First-principles data

In3Sc3Y2N8 (C2/m, #12) was studied in r2SCAN0, where its theoretical widest gap near the Fermi level equals 3.574 eV and its theoretical gap between filled and empty levels equals 3.574 eV.
Within r2SCANh, Cd4MgS5 (I-4m2, #119) is found to have a theoretical widest gap near the Fermi level of 2.441 eV and a theoretical gap between filled and empty levels of 2.441 eV.